| formula | symmetry | system | theory | remark | workfunction [eV] |
|---|---|---|---|---|---|
| CuSn2 | - | (001)-oriented film, t ≈ 12 Å, outermost Sn atoms replaced with Al | LDA | - | 4.07 |
| ZrTaSi | - | (001) film, about 7 Å thick (on the ordered crystal's own axes), with Ti for the outermost Zr | HSE06 | - | 3.86 |
| tetragonal HfZrCSi(110) | P4/mmm | 12.5 Å thin film | optB86b-vdW | - | 4.74 |
| LaZn2As2 | - | (10-11)-oriented film, ≈10-Å-thick layer, indices in the ordered crystal's lattice basis | r2SCAN | - | 3.24 |
| CoNi2Se4 | C2/m | (001) surface, 10.6 Å film | PBEsol | - | 5.17 |
| Co2Pt2NiAl | - | (010) film, about 7 Å thick (on the ordered crystal's own axes), with Fe for the outermost Al | LDA | - | 5.00 |
| Mn3Ni2 | P4/mmm | (001) surface, 7.6 Å film | r2SCAN | - | 3.99 |
| Mn2Ge | - | (10-10)-oriented film, t ≈ 14 Å, outermost Mn atoms replaced with Ni | BLYP | - | 4.31 |
| CrB-type YSi(001) | - | 17.1 Å thin film | HSE06 | - | 3.11 |
| Mn2Fe5Al | I4/mmm | (100) surface, 7.7 Å film | HISS | doubtful | 4.49 |
| tetragonal SrLa2Ag(110) | P4mm | 8.0 Å thin film | r2SCAN | - | 2.66 |
| tetragonal BaAlSiF(100) | P4/nmm | 16.8 Å thin film | r2SCAN+D4+SOC | - | 3.20 |
| monoclinic MgZn2(001) | C2/c | 7.2 Å thin film | LDA | - | 4.06 |
| tetragonal CrNi4(001) | I4/m | 3.4 Å thin film | r2SCAN+SOC | - | 4.54 |
| tetragonal TaWMo(110) | I4mm | 13.5 Å thin film | r2SCAN | - | 4.63 |
| monoclinic NiCu2Al2(010) | Cm | 7.1 Å thin film | optB86b-vdW | - | 4.58 |
| orthorhombic CuGeO3 | Pmma | sheet, 1 layer | LDA | not the ground state; doubtful | 6.74 |
| cubic Hf6Zr2N(111) | Fm-3m | 20.6 Å thin film | HSE06 | - | 4.65 |
| YHfP2 | R-3m | (11-20) surface, 3.8 Å film | WC | - | 3.23 |
| delafossite YCuO2 | R-3m | (10-10) surface, 6.1 Å film | LDA | - | 4.89 |
| rhombohedral TaW2Mo2(10-11) | R-3m | 11.2 Å thin film | HSE06 | - | 3.63 |
| orthorhombic CrPdAs(010) | Pnma | 7.5 Å thin film | mBEEF | - | 4.70 |
| tetragonal CeRuAsO(101) | P4/nmm | 10.8 Å thin film | r2SCAN | - | 4.14 |
| trigonal Ba2YS3(11-20) | P-3m1 | 12.5 Å thin film | r2SCAN | - | 1.78 |
| tetragonal Sc8Ta(001) | I4/mmm | 6.7 Å thin film | r2SCAN | - | 3.19 |
| Rb3NiO2 | - | (100)-oriented film, ≈9-Å-thick layer | PBEsol | - | 1.91 |
| Ti2NbRu3 | - | (110)-oriented film, around 9 Å thick, {110} surface in the parent cubic setting | PBEsol | - | 4.59 |
| ZnIn2Se4 | - | Li_Zn defect in a sheet, 1/4 substitution | HSE06 | doubtful | 7.09 |
| tetragonal Sc4AgZn(110) | P4/mmm | 4.6 Å thin film | LDA | - | 3.40 |
| tetragonal NiAl2(100) | I4/mmm | 10.0 Å thin film | r2SCAN | - | 4.64 |
| NbMoAl6 | C2/m | (010) surface, 7.7 Å film | r2SCAN | - | 4.46 |
| Hf4Ru3Ir | - | (100) film, about 11 Å thick ({110} on the underlying cubic axes), with Pt for the outermost Ru | r2SCAN | - | 3.96 |